Simulation summary

ordered Cd0.75Hg0.25TlCl (space group I-42m) (biaxially strained by -1.2% in the (001) plane) was studied in PBEsol, where its mean atomic volume equals 28 Å³ per atom.
Sc6As2PS3 (space group C2/m) was studied in LDA, where its mean atomic volume equals 18 Å³ per atom.